First-principles data

tetragonal SrCu3O4 (space group P4/mmm, tetragonal), neutral Ar at an interstitial site (Ar_{i}), calculated in a cell of 32 atoms by GGA-PBEsol -> density of states within about 0.4 eV of the Fermi energy 0.382 states/eV per atom, spin polarization near the Fermi level 13.89 %, total magnetic moment per cell 2.82 Bohr magnetons, max. atomic spin moment ms 0.399 Bohr magnetons